Relaxed structures from a DFT study of the reaction Cr(CO)6 → Cr(CO)5* + CO (neutral ligand's displacement) on hydroxylated monoclinic HfO2(-111), with 2.3 terminal OH and 2.3 bridging OH per nm²

They can include metastable forms and reference structures, such as a clean host or a free molecule. Learned potentials proposed many of the starting structures, and made any amorphous part.

A slab (C5CrH12Hf36O83), relaxed in r2SCAN+rVV10 with the first 45 atoms held:
137
Lattice="11.8704 0 0 -4.9449 11.0328 0 0 0 30" pbc="T T F"
H 5.751 0.775 6.004
H 0.148 4.439 6
H 6.411 8.122 6.001
O 6.536 0.742 6.556
O 0.933 4.409 6.553
O 7.196 8.091 6.554
H 7.313 2.317 6.789
H 1.708 5.995 6.787
H -3.897 9.674 6.787
O 7.827 3.063 7.194
O 2.221 6.74 7.193
O -3.384 10.418 7.194
O 10.59 0.437 7.717
O 4.985 4.115 7.717
O -0.62 7.793 7.717
O 4.18 0.523 7.891
O -1.425 4.201 7.891
O 4.84 7.878 7.891
O 1.743 1.992 8.309
Hf 9.5 2.307 8.263
O 8.008 5.67 8.308
Hf 3.895 5.984 8.263
O 2.403 9.348 8.307
Hf -1.71 9.662 8.263
Hf 6.26 0.164 8.485
O 8.253 0.694 8.528
Hf 3.756 2.563 8.468
Hf 0.655 3.841 8.484
O 2.648 4.372 8.528
Hf -1.849 6.241 8.467
Hf 6.92 7.519 8.484
O -2.957 8.05 8.527
Hf 4.416 9.918 8.467
Hf 0.508 0.409 8.787
Hf 6.774 4.087 8.787
Hf 1.168 7.764 8.787
O 5.817 2.116 9.188
O 0.213 5.793 9.187
O 6.478 9.47 9.187
O -0.556 2.245 9.378
O 5.71 5.923 9.378
O 0.104 9.6 9.378
O 8.502 3.201 9.728
O 2.897 6.879 9.728
O -2.708 10.556 9.728
O 3.699 2.767 10.433
O -1.905 6.447 10.432
O 4.363 10.127 10.44
O 6.617 0.144 10.794
O 1.01 3.824 10.783
O 7.272 7.519 10.792
O 0.207 0.294 10.944
O 6.468 3.979 10.941
O 0.863 7.655 10.937
Hf 5.494 1.978 11.295
Hf -0.111 5.653 11.292
Hf 6.142 9.338 11.306
Hf -0.265 2.276 11.545
Hf 0.392 9.632 11.545
O 4.223 0.413 11.61
O -1.38 4.09 11.606
Hf 5.993 5.964 11.561
O 4.879 7.769 11.604
O 9.631 1.676 11.685
Hf 8.512 3.495 11.744
O 4.024 5.357 11.684
O -1.594 9.039 11.674
Hf 2.908 7.169 11.756
Hf -2.697 10.853 11.751
Hf 8.37 0.112 12
Hf 2.756 3.794 11.984
Hf -2.851 7.474 11.979
O 8.033 5.482 12.331
O 1.777 1.792 12.352
O 2.426 9.143 12.36
O 7.241 1.951 12.499
O 1.632 5.627 12.498
O -3.986 9.307 12.543
O 4.547 3 12.842
O -1.057 6.683 12.838
O 5.211 10.329 12.885
O -0.26 2.552 13.567
O 5.991 6.26 13.596
O 0.361 9.883 13.575
O 8.808 3.546 13.896
O 3.211 7.184 13.934
O -2.403 10.876 13.918
O 2.427 3.656 14.082
O -3.174 7.344 14.081
O 3.071 11.018 14.086
Hf 1.472 1.686 14.51
Hf 7.746 5.353 14.474
Hf 2.124 9.032 14.504
O 5.592 1.388 14.737
O 0.001 5.074 14.723
Hf 7.591 1.938 14.786
Hf 4.494 3.208 14.806
Hf 1.994 5.6 14.806
Hf -1.1 6.883 14.798
Hf -3.625 9.291 14.775
O 6.274 8.756 14.924
Hf 5.132 10.589 14.869
O 0.254 0.097 15.001
Hf -1.258 3.48 15.02
O 6.506 3.77 14.964
O 0.902 7.448 15.001
Hf -0.594 10.83 15.04
Hf 4.988 7.133 15.118
O 9.659 1.607 15.328
O 4.072 5.222 15.398
O -1.567 8.922 15.429
O 3.896 9.021 15.528
O 3.26 1.659 15.575
O -2.329 5.344 15.557
O 0.411 2.715 16.096
O 6.773 6.318 16.071
O 1.074 10.07 16.096
H 0.926 3.458 16.507
H 7.313 7.017 16.487
H 1.597 10.818 16.491
O 7.329 1.33 16.708
O 1.702 5.026 16.729
O -3.732 8.705 16.838
H -2.8 8.626 17.075
H 8.113 1.266 17.259
H 2.472 5.019 17.304
O 5.239 10.886 17.375
O 4.655 7.263 17.604
C 5.969 10.162 17.919
C 5.591 7.806 18.045
Cr 6.981 8.831 18.663
C 7.904 7.26 19.287
C -3.568 10.092 19.289
O 8.388 6.301 19.668
O -2.847 10.884 19.677
C 6.117 8.994 20.284
O 5.57 9.098 21.289

A slab (C5CrH12Hf36O83), relaxed in r2SCAN+rVV10 with the first 45 atoms held:
137
Lattice="11.8704 0 0 -4.9449 11.0328 0 0 0 30" pbc="T T F"
H 5.751 0.775 6.004
H 0.148 4.439 6
H 6.411 8.122 6.001
O 6.536 0.742 6.556
O 0.933 4.409 6.553
O 7.196 8.091 6.554
H 7.313 2.317 6.789
H 1.708 5.995 6.787
H -3.897 9.674 6.787
O 7.827 3.063 7.194
O 2.221 6.74 7.193
O -3.384 10.418 7.194
O 10.59 0.437 7.717
O 4.985 4.115 7.717
O -0.62 7.793 7.717
O 4.18 0.523 7.891
O -1.425 4.201 7.891
O 4.84 7.878 7.891
O 1.743 1.992 8.309
Hf 9.5 2.307 8.263
O 8.008 5.67 8.308
Hf 3.895 5.984 8.263
O 2.403 9.348 8.307
Hf -1.71 9.662 8.263
Hf 6.26 0.164 8.485
O 8.253 0.694 8.528
Hf 3.756 2.563 8.468
Hf 0.655 3.841 8.484
O 2.648 4.372 8.528
Hf -1.849 6.241 8.467
Hf 6.92 7.519 8.484
O -2.957 8.05 8.527
Hf 4.416 9.918 8.467
Hf 0.508 0.409 8.787
Hf 6.774 4.087 8.787
Hf 1.168 7.764 8.787
O 5.817 2.116 9.188
O 0.213 5.793 9.187
O 6.478 9.47 9.187
O -0.556 2.245 9.378
O 5.71 5.923 9.378
O 0.104 9.6 9.378
O 8.502 3.201 9.728
O 2.897 6.879 9.728
O -2.708 10.556 9.728
O 3.699 2.767 10.433
O -1.905 6.447 10.432
O 4.363 10.127 10.44
O 6.617 0.144 10.794
O 1.01 3.824 10.783
O 7.272 7.519 10.792
O 0.207 0.294 10.944
O 6.468 3.979 10.941
O 0.864 7.655 10.937
Hf 5.494 1.978 11.295
Hf -0.111 5.653 11.292
Hf 6.142 9.338 11.306
Hf -0.265 2.276 11.545
Hf 0.392 9.632 11.545
O 4.223 0.413 11.61
O -1.38 4.09 11.606
Hf 5.993 5.964 11.561
O 4.879 7.769 11.604
O 9.631 1.676 11.686
Hf 8.512 3.495 11.744
O 4.024 5.357 11.685
O -1.594 9.039 11.674
Hf 2.908 7.169 11.756
Hf -2.697 10.853 11.751
Hf 8.37 0.112 12
Hf 2.756 3.795 11.984
Hf -2.851 7.474 11.979
O 8.033 5.482 12.331
O 1.777 1.792 12.352
O 2.426 9.143 12.36
O 7.241 1.951 12.499
O 1.632 5.627 12.498
O -3.986 9.307 12.543
O 4.547 3 12.842
O -1.057 6.683 12.838
O 5.211 10.329 12.885
O -0.26 2.553 13.567
O 5.991 6.26 13.596
O 0.361 9.883 13.575
O 8.808 3.545 13.895
O 3.211 7.185 13.934
O -2.403 10.876 13.918
O 2.427 3.656 14.082
O -3.174 7.344 14.082
O 3.071 11.018 14.086
Hf 1.472 1.686 14.51
Hf 7.746 5.353 14.474
Hf 2.124 9.032 14.504
O 5.592 1.388 14.737
O 0.001 5.075 14.723
Hf 7.591 1.938 14.786
Hf 4.494 3.208 14.806
Hf 1.993 5.6 14.806
Hf -1.1 6.883 14.798
Hf -3.625 9.291 14.775
O 6.274 8.756 14.925
Hf 5.132 10.589 14.87
O 0.254 0.097 15
Hf -1.258 3.48 15.02
O 6.507 3.77 14.964
O 0.902 7.448 15.001
Hf -0.594 10.83 15.04
Hf 4.988 7.133 15.118
O 9.659 1.608 15.329
O 4.072 5.221 15.398
O -1.567 8.922 15.429
O 3.896 9.021 15.528
O 3.26 1.659 15.575
O -2.329 5.344 15.557
O 0.411 2.715 16.095
O 6.773 6.318 16.071
O 1.074 10.07 16.096
H 0.927 3.457 16.508
H 7.313 7.017 16.487
H 1.597 10.818 16.492
O 7.329 1.331 16.708
O 1.703 5.027 16.729
O -3.732 8.707 16.839
H -2.8 8.63 17.077
H 8.113 1.267 17.26
H 2.473 5.021 17.303
O 5.244 10.883 17.373
O 4.651 7.259 17.601
C 5.97 10.158 17.921
C 5.588 7.802 18.042
Cr 6.978 8.824 18.664
C 7.901 7.246 19.274
C -3.575 10.078 19.309
O 8.386 6.283 19.641
O -2.858 10.866 19.714
C 6.107 8.972 20.283
O 5.558 9.073 21.288
